Calculated properties

According to rev-vdW-DF2, the surface reaction CF$_3$C(O)CC(CF$_3$)O_ads → CF$_2$C(O)CC(CF$_3$)O_ads + F_ads on single-crystal Ir(211) has a d$_{TS}$(C-F), breaking bond of 1.89 angstrom, a magnitude of the TS imaginary frequency with the slab atoms held fixed of 358 cm-1, a total net Bader charge of the adsorbed species in the TS geometry of -1.11 e and a ΔZPE‡ (forward) of -0.06 eV.
According to rev-vdW-DF2, the surface reaction CF$_4$_ads → CF$_3$_ads + F_ads on single-crystal Mo(110) has a d$_{TS}$(C-F), breaking bond of 1.87 angstrom, a magnitude of the TS imaginary frequency with the slab atoms held fixed of 401 cm-1, a total net Bader charge of the adsorbed species in the TS geometry of -0.39 e and a ΔZPE‡ (forward) of -0.08 eV.